Computed values

Within DFT-r2SCAN, tetragonal ordered InAs₀.₅P₀.₅ (space group P4/mmm) ([001], [110] shear strain component = +1.5%) is found to have an electronic density of states near the Fermi level (within about 0.2 eV) of 0.550 states/eV per atom.
trigonal Ga₂Ag₂ScSr (space group P3̄m1) was studied in DFT-PBEsol, where its electronic density of states near the Fermi level (within about 0.2 eV) equals 0.501 states/eV per atom, its G_Hill equals 35.84 GPa, its E_VRH equals 90.46 GPa, its elastic modulus C11 equals 152.5 GPa, its elastic modulus C12 equals 56.07 GPa and its elastic modulus C13 equals 23.70 GPa.